At the r²SCAN molecular dynamics level, one impact of a neutral 25 eV Kr atom on (2×1)-reconstructed silicon (100) surface with one hydrogen atom bonded to each dimer atom (incident at 0° to the surface normal, trajectory 1.92 Å and 0.14 Å from two Si atoms at 1.2 Å and 2.5 Å below the top respectively, 0 K slab, depth zero at the host's highest atom and increasing inward) (remark: one trajectory, not a mean) shows a distance from the projectile to the nearest atom at 56.2 fs of 1.88 Å, a distance from the projectile to the nearest atom at 58.4 fs of 1.88 Å, a distance from the projectile to the nearest atom at 137.7 fs of 3.35 Å, a distance from the projectile to the nearest atom at 256.5 fs of 2.74 Å, a distance from the projectile to the nearest atom at 412.7 fs of 3.11 Å and a distance from the projectile to the nearest atom at 538.1 fs of 2.98 Å. According to DFT-HSE06, the N_{O}-C_{N} complex in sinoite (disilicon dinitride oxide) (charge +1, spin 1/2, about C1 symmetry, nucleus: Si with 3 N at 1.65 to 1.71 Å and 1 C at 1.83 Å, 1.71 Å from the atom with the most spin) (remark: the isotropic part lacks core polarization) has an eigenvalue of A(²⁹Si) closest to zero of -0.92 MHz, a median-magnitude eigenvalue of A(²⁹Si) of 21.5 MHz and a largest-magnitude principal value of the ²⁹Si hyperfine tensor of 22.8 MHz. At the r²SCAN on HSE06 geometries level, the W_{Hf}-N_{O} complex in ordered Hf₀.₅Zr₀.₅O₂ (Pc) (polar orthorhombic phase, Hf and Zr in alternate (001) planes, charge -1, spin 1, on the O site with 2 Hf and 2 Zr at a mean 2.19 Å, about C1 symmetry, nucleus: W with 1 N at 2.05 Å and 6 O at 2.06 to 2.30 Å, part of the defect and with the most spin) shows a ∫(ρ↑ − ρ↓) dV over the atom's Voronoi cell of 1.442 electrons. According to r²SCAN-D4//ωB97X-D3(BJ), the abstraction Ta(CH₃)₃Cl₂(g) + CF₃(g) → Ta(CH₂)(CH₃)₂Cl₂(g) + CHF₃(g) (remark: the same calculation in ωB97M-V missed its lab check on transition metals' reaction enthalpies) has a ΔH_rxn at 298 K of -33.2 kJ/mol. At the ωB97M-V/SMD//B3LYP-D4 with no outer waters level, the aqueous ligand-exchange step [Ge(OH)₅]⁻ + C₄H₆O₅ = [Ge(C₄H₄O₅)(OH)₃]⁻ + 2 H₂O (ligand, in any protonation state: L-malate) (remark: not checked against measurements, and ωB97M-V/SMD's mean absolute error on binding constants is 9.3 log units) shows a log10(K_eq) at T = 25 °C of 11.5 and a standard reaction free energy ΔG° at 25 °C of -65.7 kJ/mol. At the HSE06-D3(BJ)//r²SCAN+rVV10 level, the reaction MgCl2(PEt3)2* + 2 H* (on O) → Mg vacancy holding 2 H + MgCl2(PEt3)2(g) at a top Mg atom (originally bonded to 5 O) on clean MgO(100) surface (periodic surface cell, 1.41 nm² in area) (remark: not checked against measurements; a state may be metastable; crowded by its periodic images) shows an E_des(etch product) of 3.39 eV. At the optB88-vdW//rev-vdW-DF2 level, Al(CH3CH(CH2)CH3)(acac) adsorbed on Al/Cu-terminated θ-CuAl2(101) (acac: acetylacetonate) (remark: the same calculation in rev-vdW-DF2 missed its lab check) shows a formation energy (reference phases: Al(s), CH₄(g), H₂O(g), H₂(g)) of 4.06 eV. According to LAK on r²SCAN geometries, an O atom (bonded to 1 Ga and 2 Zn; 3.57 Å from the defect) at an O vacancy (charge +2; the missing O was bonded to 2 Ga and 1 Zn; nearest metals Ga at 2.0 Å, Ga at 2.1 Å, Zn at 2.5 Å, Ga at 3.6 Å and Zn at 3.7 Å) in non-crystalline Ga-Zn oxide of metal composition Ga:Zn = 5:1 (remark: such values missed their lab check; a learned potential made the glass) has a C_Q (e²qQ/h) of ¹⁷O of 4.72 MHz. At the DFT-HSE06 level, interstitial hydrogen near the interface of a HfO₂ layer on In-terminated InAs(001) (7.1 Å into the InAs from interface 2, the lower cation-terminated (001) face of InAs against HfO2, bonded to 1 As at charge +1, bonded to 1 In at charge -1) (remark: one site in one model; one charge is only metastable; its depth differs with its charge; this method missed its lab check) shows a (+1/0) charge transition level above the VBM of InAs of 1.36 eV, a trap level (+1/0) below E_C of InAs of -1.11 eV, a +1/0 trap level above the valence band edge of amorphous HfO₂ of 3.43 eV, a separation between the amorphous HfO₂ conduction-band edge and the +1/0 trap level, E_C − E_t of 2.12 eV, a (+1/-1) charge transition level above the VBM of InAs of 0.88 eV and a trap level (+1/-1) below E_C of InAs of -0.64 eV. According to LAK on r²SCAN geometries, tellurium-doped BAs (F-43m) with a dopant concentration of 5.7×10²⁰ atoms/cm³ (1.56% of the arsenic replaced) (periodic dopants in the neutral charge state, lattice vectors of the r2SCAN-relaxed undoped host, spin-orbit effects omitted) (remark: not checked against measurements) has a doping-induced valence band edge shift (aligned at the host cores) of -0.027 eV, a retained spectral weight at the valence band maximum (VBM) of 100 %, a fraction of the valence band edge state on tellurium of 0.9 %, a shift of the conduction band minimum on doping, referenced to the host atomic cores of -0.063 eV, a spectral weight retained by the conduction band edge of 99 % and a Te contribution to the conduction band minimum of 5.0 %. According to DFT-r2SCAN, C on Si's site near the interface of Al2O3 on 4H-SiC(0001) (4.2 Å into the 4H-SiC from interface 1, the Si face, (0001), of 4H-SiC against Al2O3, at a site bonded to 4 C) (remark: one site in one model; shallow levels aren't counted) has a q (stable for all E_F in the 4H-SiC gap) of 0.00 e. At the rev-vdW-DF2 level, I loss from SiH₂I₂* to give SiH₂I* and I* on the Si-terminated (111) facet of CoSi₂ already carrying 5.4 Co adatoms per nm² (slab area 1.12 × 10⁻¹⁴ cm² per cell) (remark: the saddle has no imaginary mode on a rigid slab; the barrier may be too low, as DFT didn't follow the whole path; an earlier saddle may be higher) shows a transition-state Si–I bond length for the bond being broken of 3.35 Å, a total net Bader charge of the adsorbed species in the TS geometry of -0.23 e and a ΔZPE‡ (forward) of 0.02 eV. At the PBEsol on HSE06 geometries level, the S_{O}-Ba_{Hf} complex in monoclinic hafnia (charge +1, spin 1/2, on the O site with 3 Hf at a mean 2.08 Å, about C1 symmetry, nucleus: Ba with 7 O at 2.34 to 3.36 Å and 1 S at 2.84 Å, part of the defect, 2.84 Å from the atom with the most spin) (remark: this charge is never the stable one) shows a ∫(ρ↑ − ρ↓) dV over the atom's Voronoi cell of 0.027 electrons. According to DFT-r2SCAN, an extra Ir atom in porous organosilicate glass (SiCOH) with two methyl groups to three Si (charge 0, mean over cells) (remark: the glass is a bond-switching model) has a Bader atomic charge of Ir at the migration starting point of -0.26 e, a total magnetization at the starting point of the migration path of 1 Bohr magnetons, a nearest-neighbor distance of Ir in the initial state of migration of 1.69 Å and a host strain energy at the start of the migration path of 7.15 eV. According to DFT-r2SCAN, one monolayer of Pb₂SeTe in the SnS structure type, oriented with Pb,Se above and Pb,Te below (uniform P reversal, clamped lattice) (remark: not checked against measurements) has an activation barrier for polarization switching of 10.43 meV per 4-atom cell. According to DD-PBE0, a substitutional fluorine impurity (F_O) in amorphous In-Ga-Zn-O of composition In:Ga:Zn = 2:1:1 (O site with initial bond lengths O–Ga 1.86 and 1.88 Å, O–Zn 2.10 Å, O–In 2.14 Å, Fermi level at the CBM, chemical potentials from ½F₂ and ½O₂) (remark: a learned potential made the glass; not checked against measurements; one site in one model; includes a lasting rearrangement of the glass) has a formation energy in charge state +1 of 0.08 eV. At the r²SCAN on HSE06 geometries level, the Fe_{Ga}-Cd_{Ga} complex in wurtzite gallium(III) nitride (charge 0, spin 2, about C1 symmetry, nucleus: Ga with 4 N at 1.93 to 1.96 Å, 3.23 Å from the atom with the most spin) shows an e²qQ/h for ⁶⁹Ga of 13.9 MHz and a ∫(ρ↑ − ρ↓) dV over the atom's Voronoi cell of 0.017 electrons. According to LAK on r²SCAN geometries, an O atom (bonded to 4 In; to 3 In without the defect; 3.79 Å from the defect) at interstitial H (charge -1; as a hydroxyl; nearest metals Zn at 2.5 Å, In at 2.5 Å, In at 2.7 Å, In at 2.8 Å and In at 3.0 Å) in amorphous In-Ga-Zn-O (In:Ga:Zn = 4:1:1) (remark: such values missed their lab check; a learned potential made the glass; metals trap two of the electrons, and in HSE06 such forms are almost never as stable as charge +1; includes a lasting rearrangement of the glass) has a C_Q (e²qQ/h) of ¹⁷O of -2.22 MHz. According to RPBE, Mn diffusion along the Σ13 (510)[001] symmetric tilt grain boundary in fcc Cu (remark: the same calculation in r2SCAN missed its lab check) has a Q along [001] (formation + migration) of 0.99 eV, a Q along [15̄0] (formation + migration) of 1.67 eV, a minimum activation energy over directions, referenced to bulk diffusion of -0.65 eV and an E_a,gb(min) − E_a,bulk + ΔE_seg of -1.04 eV. At the DFT-r2SCAN level, Sn-doped GaSb (F-43m, 6.25% of Ga sites substituted, 1.1×10²¹ cm⁻³) (periodic impurity array (q = 0), undoped r2SCAN+rVV10 latt. params., w/o SOC) (remark: not checked against measurements; the sampled k-points may miss some valleys) shows a Fermi level relative to the conduction band minimum of 0.609 eV. According to HISS, the P_{Ge}-As_{Ge} complex in diamond-cubic germanium (total spin moment of 1 μB in the +1 charge state and 0 μB in the 0 charge state, with a metastable structure in the 0 charge state) (remark: the pair isn't bound at some charges; this method missed its lab check) has a transition level ε(1+/0) measured from the VBM of 0.58 eV and a transition level ε(1+/0) measured down from the CBM of 0.48 eV. At the rev-vdW-DF2 level, the band of the symmetric C-H stretch of CH2 bonded to C and N (mixed with the C-H stretch of CH3 bonded to N; one mode per cell) at the reacting site after the step N-Hf(NH2)(NEtMe)2* + NH3 → N-Hf(NH2)2(NEtMe)* + HNEtMe (earlier: Hf(NEtMe)4 binds at N-H and loses NEtMe as HNEtMe, then NH3 replaces the grafted group's NEtMe with NH2, releasing HNEtMe) on β-phase Si₃N₄ (0001) surface with areal densities of 6.0 NH₂/nm² and 6.0 NH/nm² (computational cell 1.5 nm² in area) (remark: the product may have lower forms) shows a mean bond distance of the stretching bonds of 1.116 Å. According to rev-vdW-DF2, solid Cr(thd)2(bipy) (molecular crystal, space group Pbcn, 4 formula units per primitive cell) has an average chromium–oxygen bond length of 1.969 Å, an average chromium–nitrogen bond length of 1.992 Å, a minimum intermolecular H–H distance of 2.12 Å, a nearest C–H distance between neighboring molecules of 2.73 Å and a minimum intermolecular C–C distance of 3.46 Å. At the DFT-r2SCAN level, the V_{Zn}-Ga_{Zn} complex in B4 zinc(II) oxide (charge-state-specific ground-state geometry) (remark: not checked against measurements) shows a relaxation volume in charge state -1 with the Fermi level at the valence band maximum of -0.9 Å³, a relaxation volume in charge state -1 with the Fermi level at the conduction band minimum of -2.5 Å³, a dE_f/dε_∥ ((001) biaxial strain, tension positive, charge state -1, E_F = E_VBM) of -3 meV/% and a strain derivative of the defect formation energy under uniaxial tension along [100], charge state -1, Fermi level at the VBM of -1 meV/%. At the r²SCAN+rVV10 on rescaled r²SCAN geometries level, P at a vacancy trap on the N sublattice of tantalum mononitride (P6̄m2) (P with 6 Ta and 8 N neighbors, including N vacancy formation, chemical potentials from gaseous P2 for P and the pure element for N) (remark: not checked against measurements) shows a heat of solution without zero-point correction of 2.32 eV and a ZPE-corrected solution energy (ZPE from r2SCAN) of 2.39 eV. According to HSE06 on r²SCAN geometries, a Zn atom (bonded to 4 O at 1.93 to 2.04 Å) (the lower in coupling of 2 such) in amorphous In-Zn oxide (In:Zn = 1:5) (defect-free, quenched sample 6) (remark: such values missed their lab check; a learned potential made the glass) has a zinc-67 quadrupolar coupling C_Q of -21.3 MHz. At the ωB97M-V/SMD//B3LYP-D4 level, Al-O bond scission in Al(OH)₂(H₂O)-OSi(OH)₃ (Al silicate cluster model) by aqueous HF in the presence of H₃O⁺ (pathway with the new ligand coordinating to the metal first, 3 additional explicit waters, preformed etchant complex at 1 mol/L) (remark: this method missed its lab check; the change with temperature is unreliable; the metal has fewer neighbors than in many solids, so may react far more easily than its film; the metal may hold too few waters; ωB97M-V's barriers on metals are below measured ones; forms with a further bridge, which can be much lower, were left out) shows an activation free energy at 80 °C (largest rise from the reactants or any earlier minimum) of 67.7 kJ/mol and a log10 of the pseudo-first-order Eyring rate constant per bond in s⁻¹ at 80 °C and 1 mol/L preassociated etchant of 2.8. According to r²SCAN with HSE06 band edges, Pt_{La} in rhombohedral LAO (R3̄c) (best-case growth conditions for incorporation, μ_Pt = 0 eV and μ_La = -8.13 eV with the elemental standard states as zero) (remark: not checked against measurements) has a ΔE_f(q = +3) with the Fermi energy at the VBM of 0.19 eV, a ΔE_f(q = +2) with the Fermi energy at the VBM of 1.08 eV, a ΔE_f(q = +1) with the Fermi energy at the VBM of 1.60 eV, a ΔE_f(q = 0) with the Fermi energy at the VBM of 3.07 eV, a ΔE_f(q = -1) with the Fermi energy at the VBM of 5.68 eV and a ΔE_f(q = -2) with the Fermi energy at the VBM of 8.96 eV. According to r²SCAN on r²SCAN+rVV10 geometries, an I atom (bonded to Hf; one of 2 alike) of intact adsorbed HfI4 on hydroxylated monoclinic ZrO₂(1̄11) surface (4.5 bridging OH/nm²) (areal coverage of 0.75 per square nanometer) (remark: a bond of the surface opens) has a Q_Bader of I (ground state) of -0.59 e, a final-state Bader charge of I, including the core-hole charge of 0.10 e, a Bader electrons gained by the adsorbate upon core-hole creation (overestimates the charge transfer) of 0.20 and a max–min spread in initial-state I 3d5/2 chemical shifts among like atoms of 0.27 eV. According to rev-vdW-DF2, the band of the Mo-Cl stretch of Cl bonded to Mo (one mode per cell) at the reacting site after the step MoOCl4 → MoOCl3* + Cl* on bare Ir(111) (1.0 nm² cell) (remark: not checked against measurements; the product may have lower forms) has an absolute IR intensity A per cell (E-field perpendicular to the surface) of 15 km/mol. At the r²SCAN-D4/SMD//B3LYP-D4 level, the aqueous cleavage of the Si-O bond of Si(OH)2F-OSi(OH)3 (a cluster model of SiO2) by F⁻ (4 further explicit waters, etchant at 1 mol/L, associative path) (remark: this method missed its lab check) shows an activation free energy at 25 °C (largest rise from the reactants or any earlier minimum) of 59.3 kJ/mol and a decadic logarithm of the Eyring–Polanyi rate per bond in s⁻¹ at 25 °C with etchant at 1 mol dm⁻³ of 2.4. At the r²SCAN+rVV10 level, the reaction Mg-O-H* + TiCl4 → Mg-O-TiCl3* + HCl (next cycle's ligand exchange; following O-H* + MgCp2 → O-Mg(C5H5)* + CpH and then O-Mg(C5H5)* + H2O → O-Mg(OH)* + CpH; the grafted Mg is bonded to two O and one OH of the surface) on α-cristobalite SiO₂(101) at a hydroxyl coverage of 4.9 nm⁻² (one OH per silanol Si) (simulation box cross-sectional area: 1.63 nm2) (remark: the reference surface relaxed to a lower form; the starting fragment isn't quite the equation's) shows a TS bond length of the new H-Cl bond of 1.70 Å, a TS bond length of the new Ti-O bond of 1.80 Å, a TS bond length of the scissile O-H bond of 1.10 Å and a TS bond length of the scissile Ti-Cl bond of 3.23 Å.